Simulation summary

Q: What does DFT-r2SCAN give for L12 PtCu3?
A: The lattice parameter a is 3.688 Å.
When it is measured, a = 3.682 Å (ordered Cu3Au type).

Task: estimate the DFT-HSE06 result for Ag substituting for Mg in MgZn2Se2Te (space group Imm2) (1 in 5).
Answer: lattice parameter a 4.080 Å, unit-cell edge length b 12.73 Å, c-axis lattice parameter 6.028 Å, mean dopant–neighbour distance over the 4 closest atoms 2.686 Å and volumetric strain based on volume per atom -0.368 %

Task: estimate the DFT-r2SCAN result for Ta5Ti3C8 (space group R3m, rhombohedral).
Answer: lattice parameter a 3.127 Å and c-axis lattice parameter 61.06 Å

Q: What does DFT-r2SCAN give for TiPtCuAl (space group F-43m)?
A: The lattice parameter a is 6.113 Å, the mass density is 9.697 g/cm^3, the mean nearest-neighbour (NN) spacing is 2.647 Å and the min. internuclear distance is 2.647 Å.

Task: estimate the r²SCAN+D3(BJ) result for TaW2S4Se2 (space group Cm, monoclinic).
Answer: lattice parameter a 12.58 Å, unit-cell edge length b 3.272 Å, c-axis lattice parameter 9.795 Å, mass density 8.010 g/cm^3, mean nearest-neighbour (NN) spacing 2.437 Å and lattice angle β of the conventional cell 120.8 deg

Task: estimate the DFT-r2SCAN result for Rb5CoTeO2 (space group P4/mmm, tetragonal).
Answer: lattice parameter a 5.682 Å and c-axis lattice parameter 9.176 Å

Q: What does DFT-r2SCAN give for Ti5B2Se (space group I4/mcm, tetragonal)?
A: The lattice parameter a is 6.084 Å and the c-axis lattice parameter is 11.50 Å.

Task: estimate the DFT-PBEsol result for an As atom occupying a Si lattice site in Zn2SiO4-V (1 in 4).
Answer: lattice parameter a 5.758 Å, unit-cell edge length b 11.86 Å, c-axis lattice parameter 8.387 Å, mean dopant–neighbour distance over the 4 closest atoms 1.865 Å and volumetric strain based on volume per atom 2.918 %

Q: What does DFT-r2SCAN give for CoPtZn2 (space group P4/mmm)?
A: The lattice parameter a is 3.836 Å and the c-axis lattice parameter is 3.621 Å.

Task: estimate the DFT-r2SCAN result for a Sb atom occupying a P lattice site in KAg2PSe4 (space group I-42m, tetragonal) (1 in 4).
Answer: lattice parameter a 7.015 Å, c-axis lattice parameter 8.714 Å, mean dopant–neighbour distance over the 4 closest atoms 2.489 Å and volumetric strain based on volume per atom 2.786 %

Q: What does DFT-r2SCAN give for B7P3As2Sb2 (space group R3m, rhombohedral)?
A: The lattice parameter a is 3.411 Å and the c-axis lattice parameter is 58.55 Å.

Task: estimate the DFT-r2SCAN result for Y5SbBi4 (space group I4/m).
Answer: lattice parameter a 9.960 Å, c-axis lattice parameter 6.298 Å, mass density 7.453 g/cm^3, mean nearest-neighbour (NN) spacing 3.133 Å and min. internuclear distance 3.117 Å

Task: estimate the DFT-r2SCAN result for a Mn atom occupying a Fe lattice site in CrFe2AlC (space group P4/mmm, tetragonal) (1 in 12).
Answer: lattice parameter a 3.792 Å, c-axis lattice parameter 3.941 Å, mean dopant–neighbour distance over the 2 closest atoms 1.948 Å and volumetric strain based on volume per atom 1.304 %

Task: estimate the DFT-r2SCAN result for rutile CrO2 (space group P42/mnm).
Answer: lattice parameter a 4.418 Å, c-axis lattice parameter 2.919 Å, mass density 4.896 g/cm^3, mean nearest-neighbour (NN) spacing 1.892 Å and min. internuclear distance 1.892 Å
Measurements on it find a = 4.41, c = 2.91 Å (tetragonal) and a density of 4.9 g/cm³.

Q: What does DFT-r2SCAN give for ordered In0.25Ga0.75P0.5Sb0.5 (space group P-4m2, tetragonal)?
A: The lattice parameter a is 4.179 Å and the c-axis lattice parameter is 11.81 Å.

Q: What does DFT-r2SCAN give for a P atom occupying a S lattice site (site 5 of 7) in Cd2Zn5S7 (space group R3m, rhombohedral) (1 in 21)?
A: The lattice parameter a is 3.886 Å, the c-axis lattice parameter is 67.94 Å, the mean dopant–neighbour distance over the 4 closest atoms is 2.328 Å and the volumetric strain based on volume per atom is 0.103 %.

Task: estimate the DFT-r2SCAN result for ordered Hg0.25Zn0.75Se0.25Te0.75 (space group Amm2, orthorhombic).
Answer: lattice parameter a 4.328 Å, unit-cell edge length b 8.670 Å and c-axis lattice parameter 12.25 Å

Q: What does DFT-r2SCAN give for an Ag atom occupying a Co lattice site (next to 1 Co, 2 Fe, 7 Ni and 2 Pd) in Fe3Co3PdNi9 (space group Pm, monoclinic) (1 in 6)?
A: The lattice parameter a is 7.096 Å, the unit-cell edge length b is 3.574 Å, the c-axis lattice parameter is 7.144 Å, the mean dopant–neighbour distance over the 12 closest atoms is 2.615 Å and the volumetric strain based on volume per atom is 1.786 %.

Q: What does DFT-r2SCAN give for Sc2Zn (space group Pnma, orthorhombic)?
A: The lattice parameter a is 6.228 Å, the unit-cell edge length b is 4.704 Å, the c-axis lattice parameter is 8.397 Å, the mass density is 4.193 g/cm^3, the mean nearest-neighbour (NN) spacing is 2.786 Å and the min. internuclear distance is 2.760 Å.

Task: estimate the rev-vdW-DF2 result for ordered Sb2S1.5Te1.5 (space group Cm, monoclinic).
Answer: lattice parameter a 7.129 Å, unit-cell edge length b 4.112 Å, c-axis lattice parameter 19.43 Å, mass density 5.677 g/cm^3, mean nearest-neighbour (NN) spacing 2.855 Å and mean bond length at the S site for 3-fold coordination 2.724 Å

Task: estimate the DFT-r2SCAN result for a W atom occupying a Na lattice site (site 1 of 2) in C14 Laves phase Na2Ba (1 in 24).
Answer: lattice parameter a 7.187 Å, mean dopant–neighbour distance over the 6 closest atoms 3.494 Å and volumetric strain based on volume per atom -5.204 %

Q: What does DFT-r2SCAN give for Co4AgAl5 (space group P4/mmm, tetragonal)?
A: The lattice parameter a is 2.814 Å, the c-axis lattice parameter is 15.46 Å, the mass density is 6.490 g/cm^3, the mean nearest-neighbour (NN) spacing is 2.478 Å and the min. internuclear distance is 2.434 Å.

Q: What does DFT-r2SCAN give for V2Ru2Ga (space group Cmcm, orthorhombic)?
A: The lattice parameter a is 3.011 Å, the unit-cell edge length b is 21.20 Å, the c-axis lattice parameter is 4.183 Å, the mass density is 9.294 g/cm^3, the mean nearest-neighbour (NN) spacing is 2.556 Å and the min. internuclear distance is 2.525 Å.

Q: What does DFT-PBEsol give for a Zn atom occupying a Ni lattice site in ErNi2P2 (space group I4/mmm, tetragonal) (25% Zn)?
A: The lattice parameter a is 3.835 Å, the c-axis lattice parameter is 9.548 Å, the mean dopant–neighbour distance over the 4 closest atoms is 2.349 Å and the volumetric strain based on volume per atom is 4.011 %.